Formula	Symmetry	Theory	Elastic Debye temperature θD [K]
Ba2HgO3	R-3m, no. 166	PBEsol	168.6